DFT results

At the DFT-r2SCAN level, the (110) surface of ZnBe3Te4 (I-43m) shows a specific surface energy of 0.4 J/m2.
According to r²SCANh, beryllium zinc phosphide (BeZnP4) (P2_12_12_1, No. 19) has a cell volume per atom of 18 Å3/atom.